{"formula": "VO2(B)", "sg": "C2/m", "xc": "HSE06", "net moment [μB per atom]": 0.33}